DFT results

GaAl₂N₃ [I4̄m2], neutral vacancy on the N sublattice (VN) (next to 2 Al and 2 Ga), 54-atom cell, μi = μi(pure element) by MACE-MPA-0 (machine-learned potential) => formation enthalpy 4.15 eV
TiZrCN [R3m], F replacing N (FN), 1 in every 7 substituted by r²SCAN => density of states within about 0.4 eV of the Fermi energy 0.294 states/eV per atom
(010)-oriented α-tungsten diphosphide surface, slab thickness = 4.7 Å by PBEsol => density of states within about 0.2 eV of the Fermi energy 0.584 states/eV per atom
(010)-oriented Rh₄NiZn surface [C2/m], slab thickness = 3.9 Å by LDA => computed Eg 0.00 eV
(110)-oriented MgScNiCu surface [F4̄3m], slab thickness = 6.6 Å by TASK => density of states within about 0.2 eV of the Fermi energy 0.716 states/eV per atom
Mg₃Pb₃Cu₄In₄ [C2/m] by PBEsol => theoretical density 8.098 g/cm3, mean nearest-neighbor separation 2.855 Å, cell length a 6.276 Å, unit-cell parameter b 6.097 Å, lattice constant c 15.27 Å, lattice parameter β (conventional cell) 98.63 degrees
NbMo₂ReS₈ [Pmm2], neutral Mo self-interstitial (Moᵢ), 24-atom cell, μi = μi(pure element) by PET-OMAD-S (machine-learned potential) (remark: doubtful: it includes the strain energy of another functional's geometry) => formation enthalpy 0.23 eV
EuHg [Pm-3m], (110) surface, 5.4 Å film by HSE06 => computed Eg 0.00 eV
Ca₄Zr₃TaN₈ [R3̄m], Hf replacing Zr (HfZr), 1 in every 6 substituted by r²SCAN (remark: doubtful) => ΔE_sub -0.16 eV
TiMnAl2 [P4/mmm] by SOGGA (remark: doubtful: it includes the strain energy of another functional's geometry) => heat of formation -0.28 eV per atom
TiCrAs [P-62m], (10-10) surface, 5.7 Å film by PBEsol => net magnetization 0.50 μB/atom
MoN (molybdenum mononitride) [P6₃/mmc], Na replacing Mo (NaMo) (site 1 of 2), with 25% sodium by r²SCAN+SOC => density of states within about 0.4 eV of the Fermi energy 0.178 states/eV per atom
Li₂PdBr₆ [P3̄1m], ultrathin sheet, number of layers: 4 by TASK => electron affinity 5.89 eV
(100)-oriented Sc₃Se₂S surface [Immm], slab thickness = 5.6 Å by HSE06 => computed Eg 0.00 eV
ScInMnSe3 [Cmcm], Tl substituting for In, 1 in 6 by PBEsol (remark: not the ground state) => ΔE_sub -0.22 eV
(100)-oriented Pt₂CuGa surface [I4/mmm], slab thickness = 9.9 Å by optB86b-vdW => work function φ 5.13 eV
(010)-oriented Ti₂RuCoSi₂ surface [Pmn2₁], slab thickness = 12.2 Å by HISS (remark: doubtful: it includes the strain energy of another functional's geometry) => specific surface energy 3.00 J/m²
Hf₃Mo₂Pd [Cmmm], neutral vacancy on the Hf sublattice (VHf) (14-fold site), 24-atom cell, μi = μi(pure element) by HSE06 (remark: doubtful: it includes the strain energy of another functional's geometry) => formation enthalpy 4.24 eV
(100)-oriented CrSnO₄ surface [I4̄m2], slab thickness = 5.7 Å by r²SCAN+rVV10 => net magnetization 0.33 μB/atom
Pt2Se3 [C2/m], neutral Pt vacancy (next to 6 Se), 30-atom cell by r²SCAN-L => density of states within about 0.4 eV of the Fermi energy 0.470 states/eV per atom
Sr4CaO5 [I4/m], (110) surface, 11.3 Å film by r²SCAN+D4 => ionisation energy 3.50 eV
Zr3TiTe8 [C2/m], neutral Te vacancy (site 4 of 4), 24-atom cell by SOGGA => density of states within about 0.4 eV of the Fermi energy 0.539 states/eV per atom
Ti₅MoC₆ [C2/m] by PET-OMat-S (machine-learned potential) => K0 265 GPa
ordered Hf₀.₅Zr₀.₅Ge [Pmc2₁] by PET-OMAD-S (machine-learned potential) (remark: without LO-TO splitting) => ω_max(Γ) 247 cm^-1
(110)-oriented ScZrRuIr surface [F4̄3m], slab thickness = 9.1 Å by PET-OMAD-S (machine-learned potential) => specific surface energy 2.06 J/m²
K₂HOCl [P2₁/m] by HISS (remark: doubtful) => hole effective mass (harmonic mean over directions) 3.015 m₀
YZrSb [I4/mmm], neutral vacancy on the Zr sublattice (VZr), 30-site supercell by PBEsol => density of states within about 0.4 eV of the Fermi energy 0.927 states/eV per atom
Ni₄Zn [R3̄m], neutral Zn antisite on the Ni site (ZnNi) (next to 9 Ni and 3 Zn), 35-site supercell by PBEsol => mean radial displacement of the defect's first coordination shell (positive outward) 0.025 Å, largest atomic shift in the host crystal 0.044 Å
SrHF (strontium hydride fluoride) [P4/nmm], (101) surface, slab thickness = 13.3 Å by HSE06 => computed Eg 4.19 eV
Nb₃SBr₇ [P3m1], ultrathin sheet, 1 layer thick by MACE-MPA-0+D3(BJ) (machine-learned potential) => energy of cleavage 0.32 J/m²
(101)-oriented Ag₃Te₂ surface [P4̄2₁m], slab thickness = 8.3 Å by HSE03 => density of states within about 0.2 eV of the Fermi energy 0.489 states/eV per atom
In₄Al₃Sb₇ [Cm] by r²SCAN => cell length a 7.828 Å, unit-cell parameter b 4.520 Å, lattice constant c 25.98 Å